When amorphous Si–N (76 at.% Si and 24 at.% N, mass density 2.463 g cm⁻³) is calculated with r2SCAN+rVV10 (remark: a learned potential made the glass), the harmonic heat capacity (100 K) is 0.249 J/(g K), the harmonic heat capacity (150 K) is 0.414 J/(g K), the harmonic heat capacity (200 K) is 0.545 J/(g K), the harmonic heat capacity (250 K) is 0.644 J/(g K), the harmonic heat capacity (300 K) is 0.718 J/(g K) and the harmonic heat capacity (400 K) is 0.816 J/(g K). We ran r2SCAN+rVV10 on amorphous In0.68Ge0.19Zn0.13O1.53 (remark: a learned potential made the glass) and found that its harmonic heat capacity (100 K) is 0.179 J/(g K), its harmonic heat capacity (150 K) is 0.257 J/(g K), its harmonic heat capacity (200 K) is 0.316 J/(g K), its harmonic heat capacity (250 K) is 0.360 J/(g K), its harmonic heat capacity (300 K) is 0.392 J/(g K) and its harmonic heat capacity (400 K) is 0.433 J/(g K). When amorphous Fe69Cr21Nb10 is calculated with r2SCAN meta-GGA (remark: a learned potential made the glass; some cells are partly ordered), the density is 7.58 g/cm³. We ran r2SCAN+rVV10 on amorphous Ge0.27Si0.37Te0.36 (remark: a learned potential made the glass) and found that its density is 4.49 g/cm³.